DFT results

RPBE//r²SCAN+rVV10 predicts that the ligand transfer F* + In(CH3)3 → CH3* + InF(CH3)2, which hands CH3 to a top Zr atom (originally bonded to 6 F) on β-ZrF4(100) surface (1.54 nm^2 surface supercell) (remark: not checked against measurements) has an adsorption energy of the unreacted molecule (negative = exothermic) of 0.13 eV, a reaction energy ΔE = E(separated products) − E(separated reactants) of 1.17 eV, a reaction energy before product desorption, relative to the separated reactants of 0.63 eV and a reaction energy of the product desorption step of 0.54 eV.
LC-ωPBE-D3(BJ)/SMD//B3LYP-D4 predicts that the aqueous cleavage of the Si-H bond of Si-H on the dimer of a nine-atom cage cut from Si(100) and capped with H (a cluster model of silicon) by HF2⁻ with NH4⁺ (associative reaction path, 1 M etchant as a preformed complex, 3 added explicit waters) (remark: this method missed its lab check; the vibrations don't confirm a saddle) has a first transition-state Gibbs energy referenced to infinitely separated reactants (silicon–fluorine bond formation and 2 hydrogen transfers, 25 °C) of 94.2 kJ mol⁻¹.
hybrid DFT (HSE06) gives Al on Ga's site next to Be on Ga's site in β-Ga2O3 in C2/m (charge +1, spin 1, on the Ga site with 4 O at a mean 1.84 Å and the Ga site with 6 O at a mean 2.00 Å, about C1 symmetry, nucleus: Ga with 6 O at 1.92 to 2.16 Å, 2.16 Å from the atom with the most spin) (remark: the isotropic part lacks core polarization) a ⁶⁹Ga A-tensor eigenvalue of least magnitude of -18.1 MHz, a middle principal value of A(⁶⁹Ga) by magnitude of -18.5 MHz and a largest-magnitude principal value of the ⁶⁹Ga hyperfine tensor of -19.5 MHz.
DFT (LDA) gives perovskite CaTiO3 with 1 La for Ca and 1 K for Ca in 8 formula units (lowest arrangement found, stress-free, space group R3, pseudocubic axes a ≤ b ≤ c) (remark: not checked against measurements) a lattice parameter a of 3.801 angstrom, a lattice constant b of 3.801 angstrom, a unit-cell edge length c of 3.801 angstrom and a V per formula unit of 54.90 Å³.